Within PET-MAD-S 1.6 (machine-learned potential), cubic perovskite TiBaO3 (+4.5% uniaxial deformation along [001]) is found to have an elastic strain energy of 17.26 meV/atom and a uniaxial stress σ (positive in tension) of 9.186 GPa. Within MEAM (force field), B2 PtAl (Pm-3m) (-1.5% biaxial strain in the (001) plane) is found to have an elastic strain energy of 4.486 meV/atom and a half-trace of the in-plane stress tensor (compression negative) of -3.779 GPa. AlInPSb (Pmm2, orthorhombic) (ε_biax = -0.75% in the (010) plane) was studied in r²SCAN, where its elastic strain energy equals 1.198 meV/atom and its half-trace of the in-plane stress tensor (compression negative) equals -0.935 GPa. CuPt-ordered Ga2PAs (R3m) (+0.8% uniaxial strain along [0001]) was studied in GGA-PBE, where its elastic strain energy equals 0.520 meV/atom and its uniaxial stress σ (positive in tension) equals 1.066 GPa. Cu (Fm-3m) (+2.4% uniaxial strain along [111], other dimensions held) was studied in GFN1-xTB (tight binding), where its elastic strain energy equals 2.027 meV/atom and its uniaxial stress σ (positive in tension) equals 2.039 GPa. Within PET-MAD-S 1.6+D3(BJ) (machine-learned potential), PtSn2Se6 (P-3m1, trigonal) (-1.2% uniaxial deformation along [11-20]) is found to have an elastic strain energy of 1.068 meV/atom and a uniaxial stress σ (positive in tension) of -1.202 GPa. CdHgC2O6 (R-3, rhombohedral) (ε_biax = +3% in the (0001) plane) was studied in PET-OMat-S+D3(BJ) (machine-learned potential), where its elastic strain energy equals 9.454 meV/atom and its half-trace of the in-plane stress tensor (compression negative) equals 4.176 GPa. ordered Ge1.5Si1.5N4 (Cc, monoclinic) (ε_biax = +2.4% in the (001) plane) was studied in PET-OMAD-S (machine-learned potential), where its elastic strain energy equals 16.12 meV/atom and its half-trace of the in-plane stress tensor (compression negative) equals 9.270 GPa. Within GGA-PBEsol, SiO2 (C2/c, monoclinic) (-4.5% uniaxial deformation along [010]) is found to have an elastic strain energy of 4.309 meV/atom and a uniaxial stress σ (positive in tension) of -1.651 GPa. Within MACE-MPA-0 (machine-learned potential), NiFe3B2 (Fmm2, orthorhombic) (shear strain of +1.2% between the [100] and [010] directions) is found to have an elastic strain energy of 0.467 meV/atom and a shearing stress of 1.387 GPa. Within RPBE+D3, wurtzite AlSb (P63mc, hexagonal) (-0.75% uniaxial deformation along [0001]) is found to have an elastic strain energy of 0.619 meV/atom and a uniaxial stress σ (positive in tension) of -0.792 GPa. Within PET-OMAD-S (machine-learned potential), tetragonal TiPbO3 (P4mm, tetragonal) (-1.5% uniaxial deformation along [100]) is found to have an elastic strain energy of 1.212 meV/atom and a uniaxial stress σ (positive in tension) of -1.807 GPa. GaIn2ScO6 (R3, rhombohedral) (ε_biax = +1% in the (0001) plane) was studied in MACE-MPA-0 (machine-learned potential), where its elastic strain energy equals 2.407 meV/atom and its half-trace of the in-plane stress tensor (compression negative) equals 3.180 GPa. NbZrPb2O6 (P4/mmm, tetragonal) (+1.2% uniaxial deformation along [100]) was studied in PET-OMAD-S (machine-learned potential), where its elastic strain energy equals 0.823 meV/atom and its uniaxial stress σ (positive in tension) equals 1.584 GPa. ordered GaSe0.5S0.5 (P3m1, trigonal) (+2% uniaxial deformation along [11-20]) was studied in PET-OMat-S+D3(BJ) (machine-learned potential), where its elastic strain energy equals 2.558 meV/atom and its uniaxial stress σ (positive in tension) equals 1.760 GPa. GaIn3AsSb3 (Cm, monoclinic) (-1.5% uniaxial deformation along [100]) was studied in GGA-PBEsol, where its elastic strain energy equals 1.710 meV/atom and its uniaxial stress σ (positive in tension) equals -1.114 GPa. SnZn2O4 (Pbam, orthorhombic) (+1% biaxial (001) strain at constant perpendicular cell length) was studied in r²SCAN, where its elastic strain energy equals 2.471 meV/atom and its half-trace of the in-plane stress tensor (compression negative) equals 3.619 GPa. A two-dimensional structure of PtZrS4 (uniaxial strain of +1% in the sheet plane, transverse to the shortest primitive vector) was studied in GFN1-xTB (tight binding), where its elastic strain energy equals 0.384 meV/atom and its σ_2D (uniaxial, tensile positive) equals 0.354 N/m. Within GGA-PBE, ordered Sc0.5In0.5N (R-3m, rhombohedral) (ε_biax = +2.4% in the (0001) plane) is found to have an elastic strain energy of 17.21 meV/atom and a half-trace of the in-plane stress tensor (compression negative) of 8.888 GPa. Within MACE-MPA-0 (machine-learned potential), SnZn2GeO6 (R3, rhombohedral) (+1.6% biaxial (0001) strain at constant perpendicular cell length) is found to have an elastic strain energy of 7.758 meV/atom and a half-trace of the in-plane stress tensor (compression negative) of 6.928 GPa. Within PET-OMat-S (machine-learned potential), NiCo2FeB2 (Cm, monoclinic) (ε_biax = -1% in the (001) plane) is found to have an elastic strain energy of 2.356 meV/atom and a half-trace of the in-plane stress tensor (compression negative) of -4.351 GPa. Within PET-OMat-S (machine-learned potential), 2H-CuScO2 (ε_biax = +0.8% in the (0001) plane) is found to have an elastic strain energy of 1.185 meV/atom and a half-trace of the in-plane stress tensor (compression negative) of 1.768 GPa. Within PET-OMat-S (machine-learned potential), NbZrHf2O8 (Amm2, orthorhombic) (shear strain of +4.5% between the [001] and [010] directions) is found to have an elastic strain energy of 1.579 meV/atom and a shearing stress of 0.795 GPa. LaBa2SbO6 (R-3, rhombohedral) (ε_biax = -2% in the (0001) plane) was studied in DFT-LDA, where its elastic strain energy equals 8.603 meV/atom and its half-trace of the in-plane stress tensor (compression negative) equals -4.170 GPa.